Computed values

SrCuBiTe3 (space group P21/m, No. 11) by HSE06 -> calculated bandgap energy 1.34 eV
TiTa4Mo (space group C2/m, No. 12), under uniaxial strain of +1.5% in the [100] direction, other dimensions fixed by AM05 -> DOS within ~0.2 eV of EF 1.353 states/eV per atom